{"compound": "Ge-H oxidation of Ge(GeH3)2F-H (Ge cluster model) by CH3COOOH(aq)", "system": "etchant conc. 1 M, 3 added explicit waters, alternate to the lowest path located, single-step oxidation mechanism", "method": "ωB97M-V/C-PCM//B3LYP-D4", "remark": "this method missed its lab check; probably too high, as this functional overestimates saddles with a long O-O bond; ωB97M-V's barriers for Ge and SiGe are far above those from measured etch rates", "activation free energy at 25 °C (largest rise from the reactants or any earlier minimum) [kJ mol⁻¹]": 144.6}
{"compound": "the aqueous cleavage of the Ge-Ge bond of GeF3-GeH3 (a cluster model of germanium) by water", "system": "3 further explicit waters, in pure water, a second alternative to the lowest path found, associative path", "method": "LC-ωPBE-D3(BJ)/SMD//B3LYP-D4", "remark": "this method missed its lab check; rough, as a constrained structure stands in for a saddle; ωB97M-V's barriers for Ge and SiGe are far above those from measured etch rates", "activation free energy at 25 °C (largest rise from the reactants or any earlier minimum) [kJ mol⁻¹]": 197.3}
{"compound": "Si–N bond cleavage in Si(NHSiH3)2(OH)-NHSiH3 (a silicon nitride cluster model) by HF2⁻ with NH4⁺ in aqueous solution", "system": "microsolvated by 3 additional H2O, c(preassociated etchant) = 1 mol/L, associative path", "method": "PBE0-D3(BJ)/SMD//B3LYP-D4", "remark": "this method missed its lab check; ωB97M-V's Si-N barriers are far below those from measured etch rates", "activation free energy at 25 °C (largest rise from the reactants or any earlier minimum) [kJ mol⁻¹]": 59.4, "common logarithm of the transition-state theory (TST) rate per bond per second with 1 molar pre-associated etchant at 25 °C": 2.4}
{"compound": "aqueous-phase reaction Si(SiH3)2(OH)-SiH3 + HF in the presence of HCl (Si–Si cleavage, Si cluster model)", "system": "microsolvated by 3 additional H2O, c(preassociated etchant) = 1 mol/L, associative path", "method": "LC-ωPBE-D3(BJ)/SMD//B3LYP-D4", "remark": "this method missed its lab check", "activation free energy at 25 °C (largest rise from the reactants or any earlier minimum) [kJ mol⁻¹]": 135.9, "common logarithm of the transition-state theory (TST) rate per bond per second with 1 molar pre-associated etchant at 25 °C": -11.0}
{"compound": "reaction Si(OSiH3)2F-OSiH3 + HF + CH3COOH (aq, Si-O cleavage, SiO2 cluster model)", "system": "1 M pre-complexed etchant, +3 explicit H2O, associative route, alternative to the lowest route found", "method": "r²SCAN-D4/SMD//B3LYP-D4", "remark": "this method missed its lab check", "activation free energy at 25 °C (largest rise from the reactants or any earlier minimum) [kJ mol⁻¹]": 48.2}
{"compound": "aqueous scission of the zirconium–oxygen bond in ZrF3-OZr(OH)3 (a molecular model for ZrO2) by HF in the presence of H3O⁺", "system": "3 further explicit waters, etchant at 1 mol/L, its parts already together, a second alternative to the lowest path found, a path on which the metal first binds the new group", "method": "ωB97M-V/SMD//B3LYP-D4", "remark": "this method missed its lab check; the metal has fewer neighbors than in many solids, so may react far more easily than its film; the metal may hold too few waters; ωB97M-V's barriers on metals are below measured ones; forms with a further bridge, which can be much lower, were left out", "activation free energy at 25 °C (largest rise from the reactants or any earlier minimum) [kJ mol⁻¹]": 65.3}
{"compound": "Si-O bond breaking by HF in the water-solvated Si(CH3)3-OH cluster model of a low-permittivity organosilicate", "system": "reactants plus 3 explicit H2O, etchant conc. 1 M, direct non-adduct route", "method": "r²SCAN-D4/SMD//B3LYP-D4", "remark": "this method missed its lab check", "activation free energy at 25 °C (largest rise from the reactants or any earlier minimum) [kJ mol⁻¹]": 97.8, "log₁₀(k_TST/s⁻¹) per bond (25 °C, [etchant] = 1 M)": -4.3}
{"compound": "H3PO4 attack on Ge(GeH3)3–OH (molecular model of germanium) in water with cleavage of the Ge–O bond", "system": "3 additional explicit water molecules, 1 M etchant, associative mechanism", "method": "LC-ωPBE-D3(BJ)/SMD//B3LYP-D4", "remark": "this method missed its lab check; rough, as its top isn't a saddle", "activation free energy at 25 °C (largest rise from the reactants or any earlier minimum) [kJ mol⁻¹]": 47.8, "log₁₀(k_TST/s⁻¹) per bond (25 °C, [etchant] = 1 M)": 4.4}
{"compound": "aqueous-phase Si–Br cleavage through HF attack on a SiH2(SiH3)–Br cluster representing silicon after halogen etching", "system": "3 additional explicit water molecules, 1 M etchant, associative mechanism", "method": "LC-ωPBE-D3(BJ)/SMD//B3LYP-D4", "remark": "this method missed its lab check; rough, as its top isn't a saddle", "activation free energy at 25 °C (largest rise from the reactants or any earlier minimum) [kJ mol⁻¹]": 35.6, "log₁₀(k_TST/s⁻¹) per bond (25 °C, [etchant] = 1 M)": 6.6}
{"compound": "the aqueous cleavage of the Si-Si bond of Si(OH)3-SiH3 (a cluster model of silicon) by water", "system": "no further explicit waters, etchant at 1 mol/L, direct path with no adduct", "method": "ωB97M-V/C-PCM//B3LYP-D4", "remark": "this method missed its lab check", "activation free energy at 25 °C (largest rise from the reactants or any earlier minimum) [kJ mol⁻¹]": 150.4, "log10 of the per-bond transition state theory rate in s⁻¹ at 25 °C in pure H2O": -13.6}
{"compound": "Si(GeH3)2(OH)-H + HO2⁻ reaction (Si-H oxidation in water, cluster model of SiGe)", "system": "3 additional explicit water molecules, 1 M etchant, stepwise oxidation", "method": "LC-ωPBE-D3(BJ)/SMD//B3LYP-D4", "remark": "this method missed its lab check", "activation free energy at 25 °C (largest rise from the reactants or any earlier minimum) [kJ mol⁻¹]": 94.5, "log₁₀(k_TST/s⁻¹) per bond (25 °C, [etchant] = 1 M)": -3.8}
{"compound": "NH3-assisted hydrolysis of the Ga–P bond in the GaP cluster model Ga(OH)2(H2O)-PH2 in aqueous solution", "system": "1 M etchant, +3 explicit H2O, hydrolytic cleavage", "method": "r²SCAN-D4/SMD//B3LYP-D4", "remark": "this method missed its lab check; the metal has fewer neighbors than in many solids, so may react far more easily than its film; the metal may hold too few waters; ωB97M-V's barriers on metals are below measured ones", "activation free energy at 25 °C (largest rise from the reactants or any earlier minimum) [kJ mol⁻¹]": 71.4, "log₁₀(k_TST/s⁻¹) per bond (25 °C, [etchant] = 1 M)": 0.3}
{"compound": "silicon nitride wet-etch step in which aqueous H3O⁺ breaks the Si-N bond of the model cluster Si(NHSiH3)2(NH2)-NH2 by acid hydrolysis", "system": "3 additional explicit water molecules, 1 M etchant, associative mechanism", "method": "PBE0-D3(BJ)/SMD//B3LYP-D4", "remark": "this method missed its lab check; the vibrations don't confirm a saddle; ωB97M-V's Si-N barriers are far below those from measured etch rates", "activation free energy at 25 °C (largest rise from the reactants or any earlier minimum) [kJ mol⁻¹]": 30.2, "log₁₀(k_TST/s⁻¹) per bond (25 °C, [etchant] = 1 M)": 7.5}
{"compound": "the aqueous cleavage of the Ge-O bond of Ge(OH)3-OGe(OH)3 (a cluster model of GeO2) by OH⁻", "system": "3 further explicit waters, etchant at 1 mol/L, associative path", "method": "r²SCAN-D4/SMD//B3LYP-D4", "remark": "this method missed its lab check", "activation free energy at 25 °C (largest rise from the reactants or any earlier minimum) [kJ mol⁻¹]": 35.5, "log₁₀(k_TST/s⁻¹) per bond (25 °C, [etchant] = 1 M)": 6.6}
{"compound": "the aqueous cleavage of the Si-Ge bond of SiH(GeH3)2-GeH3 (a cluster model of SiGe) by HF", "system": "3 further explicit waters, etchant at 1 mol/L, an alternative to the lowest path found, direct path with no adduct", "method": "LC-ωPBE-D3(BJ)/SMD//B3LYP-D4", "remark": "this method missed its lab check; ωB97M-V's barriers for Ge and SiGe are far above those from measured etch rates", "activation free energy at 25 °C (largest rise from the reactants or any earlier minimum) [kJ mol⁻¹]": 128.5}
{"compound": "hydrolytic Si–N scission by liquid H2O in a Si(OH)3-N(SiH3)2 cluster representing silicon nitride", "system": "alt. to lowest path found, direct mechanism with no adduct intermediate, pure H₂O, 3 additional explicit H₂O", "method": "DLPNO-CCSD(T)/CBS//B3LYP-D4 plus ωB97M-V/SMD solvation", "remark": "this method missed its lab check; ωB97M-V's Si-N barriers are far below those from measured etch rates", "activation free energy at 25 °C (largest rise from the reactants or any earlier minimum) [kJ mol⁻¹]": 121.5}
{"compound": "cleavage of the Y–O bond by HF in water for the Y(OH)F(H2O)-OY(OH)2(H2O) cluster model of Y2O3", "system": "with 3 more explicit water molecules and 1 mol dm⁻³ etchant, entering group attaches to the metal first, not the most favourable route found", "method": "ωB97M-V/C-PCM//B3LYP-D4", "remark": "this method missed its lab check; the metal has fewer neighbors than in many solids, so may react far more easily than its film; the metal may hold too few waters; ωB97M-V's barriers on metals are below measured ones; forms with a further bridge, which can be much lower, were left out", "activation free energy at 25 °C (largest rise from the reactants or any earlier minimum) [kJ mol⁻¹]": 72.5}
{"compound": "aqueous Si-Ge scission with OH⁻ as the etching species (SiH(GeH3)(OH)-GeH3 cluster for SiGe)", "system": "3 additional explicit water molecules, 1 M etchant, associative mechanism", "method": "LC-ωPBE-D3(BJ)/SMD//B3LYP-D4", "remark": "this method missed its lab check; ωB97M-V's barriers for Ge and SiGe are far above those from measured etch rates", "activation free energy at 25 °C (largest rise from the reactants or any earlier minimum) [kJ mol⁻¹]": 55.3, "log₁₀(k_TST/s⁻¹) per bond (25 °C, [etchant] = 1 M)": 3.1}
{"compound": "wet-chemical oxidation of the Si-H bond in a Si(SiH3)3-H cluster representing silicon by aqueous HO2⁻", "system": "3 additional explicit water molecules, 1 M etchant, stepwise oxidation", "method": "PBE0-D3(BJ)/SMD//B3LYP-D4", "remark": "this method missed its lab check", "activation free energy at 25 °C (largest rise from the reactants or any earlier minimum) [kJ mol⁻¹]": 76.1, "log₁₀(k_TST/s⁻¹) per bond (25 °C, [etchant] = 1 M)": -0.5}
{"compound": "wet-etch step in which aqueous HF2⁻ breaks the Si-H bond of the silicon model cluster SiH2(SiH3)-H", "system": "3 additional explicit water molecules, 1 M etchant, associative mechanism", "method": "PBE0-D3(BJ)/SMD//B3LYP-D4", "remark": "this method missed its lab check", "activation free energy at 25 °C (largest rise from the reactants or any earlier minimum) [kJ mol⁻¹]": 72.0, "log₁₀(k_TST/s⁻¹) per bond (25 °C, [etchant] = 1 M)": 0.2}
{"compound": "aqueous cleavage of the Hf-O bond of Hf(OH)3-OZr(OH)3 (a cluster model of doped or mixed HfO2) by H2O2 (keeping its O-O bond)", "system": "with 3 more explicit water molecules and 1 mol dm⁻³ etchant, entering group attaches to the metal first, not the most favourable route found", "method": "r²SCAN-D4/SMD//B3LYP-D4", "remark": "this method missed its lab check; the metal has fewer neighbors than in many solids, so may react far more easily than its film; the metal may hold too few waters; ωB97M-V's barriers on metals are below measured ones; forms with a further bridge, which can be much lower, were left out", "activation free energy at 25 °C (largest rise from the reactants or any earlier minimum) [kJ mol⁻¹]": 73.0}
{"compound": "Hf(OH)3–OHf(OH)3 + H3O⁺(aq) (Hf–O acid hydrolysis, HfO2 cluster model)", "system": "no further explicit waters, etchant at 1 mol/L, hydrolysis", "method": "r²SCAN-D4/SMD//B3LYP-D4", "remark": "this method missed its lab check; the metal has fewer neighbors than in many solids, so may react far more easily than its film; the metal may hold too few waters; with so few waters the separated reactants lie too high, so the etchant seems too reactive; ωB97M-V's barriers on metals are below measured ones; forms with a further bridge, which can be much lower, were left out", "activation free energy at 25 °C (largest rise from the reactants or any earlier minimum) [kJ mol⁻¹]": 62.9, "log₁₀(k_TST/s⁻¹) per bond (25 °C, [etchant] = 1 M)": 1.8}
{"compound": "the aqueous cleavage of the Si-O bond of Si(OSi(OH)3)2F-OSi(OH)3 (a cluster model of SiO2) by water", "system": "3 further explicit waters, in pure water, associative path", "method": "ωB97M-V/SMD//B3LYP-D4", "remark": "this method missed its lab check", "activation free energy at 25 °C (largest rise from the reactants or any earlier minimum) [kJ mol⁻¹]": 59.7, "log10 of the per-bond transition state theory rate in s⁻¹ at 25 °C in pure H2O": 2.3}
{"compound": "silicon nitride wet-etch step in which aqueous H3O⁺ breaks the Si-N bond of the model cluster Si(OH)3-NH2 by acid hydrolysis", "system": "1 M etchant, 3 more waters treated explicitly, associative channel, distinct from the lowest-lying path found", "method": "LC-ωPBE-D3(BJ)/SMD//B3LYP-D4", "remark": "this method missed its lab check; ωB97M-V's Si-N barriers are far below those from measured etch rates", "activation free energy at 25 °C (largest rise from the reactants or any earlier minimum) [kJ mol⁻¹]": 29.4}